formula, space group, case, functional, result
Pt2Si3, P63/mmc, "Ti-on-Si substitution (4-fold site), 1-in-18 replacement", DFT (r2SCAN), lattice constant a 3.928 Å; lattice parameter c 12.01 Å; average distance from the impurity site to the 4 nearest atoms 2.502 Å; change in average atomic volume 0.857 %
PdHf2Si2, P4/mbm, "Ti-on-Hf substitution, 1-in-12 replacement", SG4, ΔE_sub 0.24 eV